{"compound": "bare Mo(110)", "system": "N atom (bonded to 3 F, and to Mo of the surface) of intact adsorbed NF3, coverage 0.89 per nm²", "method": "r²SCAN ΔSCF on r²SCAN+rVV10 geometries", "remark": "not checked against measurements; at best metastable, as a reacted form is lower", "N 1s chemical shift from nitrogen bonded to 3 F in the free NF₃ molecule, vacuum-referenced by adding the adsorbate-free surface's work function [eV]": -4.77, "initial-state N 1s binding energy shift (vs. N bound to 3 F in gaseous NF₃, work function of the adsorbate-free surface added) [eV]": 1.06, "screening contribution ΔE_scr to the N 1s XPS shift from N with 3 F nearest neighbours in NF₃ vapour, after adding the surface's pre-adsorption work function [eV]": -5.83}
{"compound": "pristine W(110)", "system": "N atom (in C6H17N3Si; bonded to 2 C and Si, and to W of the surface; N-C 1.47 Å, N-Si 1.92 Å, N-surface W 2.20 Å) of reacted SiH(NMe2)3 (split into C6H18N3Si (on W) and H (on W)), coverage 0.88 per nm²", "method": "PBEsol ΔSCF on r²SCAN+rVV10 geometries", "remark": "not checked against measurements; other products may be lower", "N 1s binding energy shift with respect to N bound to 2 C and one Si in gaseous tris(dimethylamino)silane after addition of the adsorbate-free substrate's work function [eV]": 0.23}
{"compound": "β-Si₃N₄(0001) surface with 6.0 NH₂ and 6.0 NH groups per nm²", "system": "N atom (in C5H15N2Si; bonded to 2 C and Si; one of 2 alike) of the adsorbed product of the step N-H* + SiMe2(NMe2)2 → N-SiMe(NMe2)2* + CH4, coverage 0.67 per nm²", "method": "HSE06 ΔSCF on r²SCAN+rVV10 geometries", "remark": "not checked against measurements; the product may have lower forms", "N 1s binding energy shift relative to N bonded to 2 C and one Si in gas-phase SiMe2(NMe2)2 [eV]": -1.18}
{"compound": "ordered Hf₀.₅Zr₀.₅O₂", "space_group": "Pc", "system": "substitutional Mg impurity at the Hf site neighboring a substitutional N impurity at the O site, polar orthorhombic phase, Hf and Zr in alternate (001) planes, charge -1, on the O site with 2 Hf at 2.04 to 2.14 Å and 1 Zr at 2.17 Å, atom: N with 1 O at 1.52 Å, 1 Hf at 2.11 Å, 2 Zr at 2.19 to 2.69 Å and 1 Mg at 2.27 Å, part of the defect", "method": "HSE06 ΔSCF on r²SCAN geometries", "remark": "such values missed their lab check", "N 1s XPS chemical shift vs. N on the O site (q = -1) [eV]": 1.96}
{"compound": "baddeleyite-type hafnium(IV) oxide", "system": "substitutional C impurity at the O site neighboring a substitutional N impurity at the O site, charge +1, on the O site with 3 Hf at 2.04 to 2.14 Å, atom: N with 1 C at 1.30 Å and 3 Hf at 2.12 to 2.65 Å, part of the defect", "method": "HSE06 ΔSCF on r²SCAN geometries", "remark": "such values missed their lab check", "N 1s XPS chemical shift vs. N on the O site (q = -1) [eV]": 2.56}
{"compound": "clean amorphous InGaZnO₄ surface", "system": "N atom (bonded to N, and to Zn of the surface) of intact adsorbed N2O, coverage 0.86 per nm²", "method": "HSE06 ΔSCF on r²SCAN+rVV10 geometries", "remark": "not checked against measurements; one small patch, and a learned potential made the glass; less sure, as electrons probably drifted into a level that the hole pulls down", "N 1s binding energy minus that of N bonded to N in gaseous N₂O [eV]": -0.20}
{"compound": "(111)-oriented CoSi₂ with a bare surface ending in the atomic planes Si, Co, Si", "system": "N atom (in C2H6N; bonded to 2 C, and to Si of the surface) of reacted Sn(NMe2)4 (split into C6H18N3Sn (on Co and Si) and C2H6N (on Si)), coverage 0.91 per nm²", "method": "RPBE ΔSCF on r²SCAN+rVV10 geometries", "remark": "not checked against measurements; other products may be lower", "N 1s binding energy shift with respect to N bound to 2 C and one Sn in gas-phase TDMASn after adding the work function of the adsorbate-free surface [eV]": -0.28}
{"compound": "α-quartz silicon(IV) oxide", "space_group": "P3₂21", "system": "substitutional N impurity at the O site neighboring a F interstitial, charge 0, atom: N with 1 F at 1.45 Å and 2 Si at 1.71 Å, part of the defect", "method": "r²SCAN ΔSCF", "remark": "such values missed their lab check", "N 1s XPS chemical shift vs. N on the O site (q = -1) [eV]": 5.63, "N 1s initial-state CLS vs. N_O (q = -1) [eV]": 5.24, "final-state relaxation contribution to the N 1s BE shift (reference: N on the O sublattice at charge -1) [eV]": 0.39}
{"compound": "pristine Ru(0001)", "system": "N atom (in C2H6N; bonded to 2 C, and to 2 Ru of the surface) of reacted Sn(NMe2)4 (split into C6H18N3Sn (on Ru) and C2H6N (on Ru)), coverage 0.99 per nm²", "method": "RPBE ΔSCF on r²SCAN+rVV10 geometries", "remark": "not checked against measurements; other products may be lower", "N 1s binding energy shift with respect to N bound to 2 C and one Sn in gas-phase TDMASn after adding the work function of the adsorbate-free surface [eV]": 0.03}
{"compound": "cubic gallium monoarsenide", "system": "substitutional N impurity at the As site neighboring a vacancy on the Ga sublattice, charge -3, atom: N with 3 Ga at 1.92 Å, part of the defect", "method": "r²SCAN ΔSCF", "remark": "such values missed their lab check; one k-point can split like atoms by about 0.3 eV", "N 1s XPS chemical shift vs. N on the As site (q = 0) [eV]": -1.85, "N 1s initial-state CLS vs. N_As (q = 0) [eV]": -2.07, "final-state relaxation contribution to the N 1s BE shift (reference: N on the As sublattice at charge 0) [eV]": 0.22}
{"compound": "Si(100)-(2×1) with the dangling bond of every dimer atom saturated by one H", "system": "N atom (in C9H17HfN2; bonded to 2 C and Hf; one of 2 alike) of the adsorbed product of the step Si-H* + HfCp(NMe2)3 → Si-Hf(C5H5)(NMe2)2* + HNMe2, coverage 0.85 per nm²", "method": "PBEsol ΔSCF on r²SCAN+rVV10 geometries", "remark": "not checked against measurements; the product may have lower forms", "N 1s core-level shift (CLS) from the N site with 2 C and one Hf as bonded neighbors in gas-phase Hf(C5H5)(NMe2)3 [eV]": -0.25}
{"compound": "wurtzite gallium mononitride", "space_group": "P6₃mc", "system": "antisite N on the Ga sublattice, charge +2, atom: N with 3 Ga at 1.86 to 1.88 Å, 2.7 Å from the defect", "method": "r²SCAN ΔSCF", "remark": "such values missed their lab check", "N 1s core-electron binding energy shift (ΔCEBE) relative to the pristine lattice [eV]": -0.78, "initial-state term of ΔE_B(N 1s) (defective minus perfect crystal) [eV]": -0.78, "core-hole screening component of the nitrogen 1s XPS chemical shift vs. the defect-free crystal [eV]": 0.00}
{"compound": "bare Ir(111)", "system": "N atom (bonded to 2 C and Si, and to Ir of the surface; one of 2 alike) of intact adsorbed SiMe2(NMe2)2, coverage 0.98 per nm²", "method": "RPBE ΔSCF on r²SCAN+rVV10 geometries", "remark": "not checked against measurements", "N 1s CLS (reference: N bonded to 2 C and Si in gaseous BDMADMS, adsorbate-free surface WF added) [eV]": 1.36}
{"compound": "bare monoclinic ZrO2(-111)", "system": "N atom (in C3H10NSi; bonded to H and Si, and to 2 Zr of the surface) of reacted SiMe3(NHSiMe3) (split into C3H9Si (on O) and C3H10NSi (on Zr)), coverage 0.75 per nm²", "method": "HSE06 ΔSCF on r²SCAN+rVV10 geometries", "remark": "not checked against measurements; other products may be lower", "core-level N 1s binding-energy shift (relative to N bonded to H and 2 Si in gaseous SiMe3(NHSiMe3)) [eV]": -1.16}
{"compound": "amorphous Al₂O₃ surface at a coverage of 7.2 F atoms per nm²", "system": "N atom (bonded to N) of intact adsorbed N2O, coverage 0.90 per nm²", "method": "r²SCAN ΔSCF on r²SCAN+rVV10 geometries", "remark": "not checked against measurements; one small patch, and a learned potential made the glass; the surface is metastable, as it has a lower form; less sure, as electrons probably drifted into a level that the hole pulls down", "N 1s binding energy minus that of N bonded to N in gaseous N₂O [eV]": 0.89, "screening contribution to the N 1s binding energy shift vs. N bonded to N in gaseous N₂O [eV]": -1.31}
{"compound": "disilicon dinitride oxide", "space_group": "Cmc2₁", "system": "antisite N on the O sublattice neighboring antisite N on the O sublattice, charge 0, atom: N with 1 N at 1.57 Å and 2 Si at 1.74 Å, part of the defect", "method": "r²SCAN ΔSCF", "remark": "such values missed their lab check", "N 1s core-electron binding energy shift (ΔCEBE) relative to the pristine lattice [eV]": 0.54, "initial-state term of ΔE_B(N 1s) (defective minus perfect crystal) [eV]": 0.86, "core-hole screening component of the nitrogen 1s XPS chemical shift vs. the defect-free crystal [eV]": -0.32}
{"compound": "O-terminated TiN(111) (1 ML of O on the sites of the next N layer, with H on one third of the O atoms)", "system": "N atom (in F2N; bonded to 2 F, and to Ti of the surface) of reacted NF3 (split into F2N (on Ti) and F (on Ti)), coverage 1.08 per nm²", "method": "RPBE ΔSCF on r²SCAN+rVV10 geometries", "remark": "not checked against measurements; an idealized termination; other products may be lower", "N 1s chemical shift from nitrogen bonded to 3 F in the free NF₃ molecule, vacuum-referenced by adding the adsorbate-free surface's work function [eV]": -9.97}
{"compound": "pristine Cu(111)", "system": "N atom (bonded to 2 C and Hf, and to Cu of the surface; one of 3 alike) of intact adsorbed HfCp(NMe2)3, coverage 0.67 per nm²", "method": "r²SCAN ΔSCF on r²SCAN+rVV10 geometries", "remark": "not checked against measurements", "N 1s binding energy shift with respect to N bound to 2 C and one Hf in gaseous CpHf(NMe2)3 after addition of the adsorbate-free surface's work function [eV]": 0.69, "initial-state part of the N 1s shift (relative to N bonded to 2 C and Hf in gaseous HfCp(NMe2)3, after adding the adsorbate-free surface's work function) [eV]": 2.88, "final-state (screening) part of the N 1s shift (relative to N bonded to 2 C and Hf in gaseous HfCp(NMe2)3, after adding the adsorbate-free surface's work function) [eV]": -2.19}
{"compound": "Si₃N₄ on polar GaN surfaces", "system": "N atom (bonded to 3 Si at 1.63 to 1.80 Å; 3.8 Å from the defect's centre; 4.1 Å into the amorphous Si3N4 from the interface at the Ga face (0001) of GaN) at an N vacancy (charge -1; 5.5 Å into the amorphous Si3N4 from the interface at the Ga face (0001) of GaN) in a stack", "method": "r²SCAN ΔSCF on HSE06 geometries", "remark": "atoms' shifts narrowly missed their lab check; one small model of the interface; includes a wider rearrangement of the stack; atoms move off their sites; a bond of the stack has broken; includes this model's interface dipole", "N 1s BE shift (reference: mean line position inside defect-free GaN) [eV]": -1.12}
{"compound": "Si₃N₄/Si(001)", "system": "N atom (bonded to 3 Si at 1.74 to 1.76 Å; 5.9 Å from the defect's centre; 0.8 Å into the amorphous Si3N4 from the interface) at a Si vacancy with added 2 H (charge 0; 4.3 Å into the Si from the interface) in a stack", "method": "r²SCAN ΔSCF on HSE06 geometries", "remark": "atoms' shifts narrowly missed their lab check; one small model of the interface", "N 1s binding energy shift relative to the average inside the defect-free amorphous Si₃N₄ [eV]": -0.24}
{"compound": "clean RuAl(110) slab", "system": "N atom (bonded to 2 C and Hf, and to Ru of the surface; one of 2 alike) of intact adsorbed HfCp(NMe2)3, coverage 1.00 per nm²", "method": "r²SCAN ΔSCF on r²SCAN+rVV10 geometries", "remark": "not checked against measurements; partly dissociated, with a bond stretched by over 18%; at best metastable, as a reacted form is lower", "N 1s binding energy shift with respect to N bound to 2 C and one Hf in gaseous CpHf(NMe2)3 after addition of the adsorbate-free surface's work function [eV]": 0.29, "initial-state part of the N 1s shift (relative to N bonded to 2 C and Hf in gaseous HfCp(NMe2)3, after adding the adsorbate-free surface's work function) [eV]": 2.37, "final-state (screening) part of the N 1s shift (relative to N bonded to 2 C and Hf in gaseous HfCp(NMe2)3, after adding the adsorbate-free surface's work function) [eV]": -2.08}
{"compound": "SiO₂ on polar Al₀.₂₅Ga₀.₇₅N surfaces", "system": "N atom (bonded to 4 Al at 1.90 to 1.92 Å; 3.3 Å into the Al0.25Ga0.75N from the interface at the N face (000-1) of Al0.25Ga0.75N) in a stack", "method": "r²SCAN ΔSCF on HSE06 geometries", "remark": "atoms' shifts narrowly missed their lab check; one small model of the interface", "E_B − ⟨E_B⟩ for N 1s (average taken inside the Al₀.₂₅Ga₀.₇₅N) [eV]": 0.03}
{"compound": "(010)-oriented monoclinic HfO₂ between two (001)-oriented TiN electrodes with O added at an areal density of 7.5 nm⁻²", "system": "N atom (bonded to 5 Ti at 1.89 to 2.33 Å and 1 Al at 2.28 Å; bonded to the added Al; 0.3 Å into the electrode from the electrode's outer plane) at Al on N's site (in the electrode's outer plane) in a stack", "method": "r²SCAN ΔSCF", "remark": "atoms' shifts narrowly missed their lab check; one small model of the interface; includes a wider rearrangement of the stack; atoms move off their sites", "N 1s chemical shift relative to the same atom in the absence of the defect [eV]": 1.03}